cubic gallium antimonide, Cl at the Sb position | HSE06 | nearest-neighbor Cl-Ga distance (charge state -2): 2.44 Å | Δr(Cl) from the lattice site, q = -2: 1.54 Å
wurtzite gallium nitride, Cl at the N position | DD-RSH-CAM | nearest-neighbor Cl-Ga distance (charge state +2): 2.34 Å | Δr(Cl) from the lattice site, q = +2: 0.06 Å
α-gallium oxide, interstitial Cl | DD-RSH-CAM (remark: the guest may have taken a host atom's site) | nearest-neighbor Cl-Ga distance (charge state -1): 2.21 Å
zinc-blende gallium phosphide, Cl at the P position | HSE06 | nearest-neighbor Cl-Ga distance (charge state +2): 2.60 Å | Δr(Cl) from the lattice site, q = +2: 0.07 Å | nearest-neighbor Cl-Ga distance (charge state -2): 2.25 Å | Δr(Cl) from the lattice site, q = -2: 1.39 Å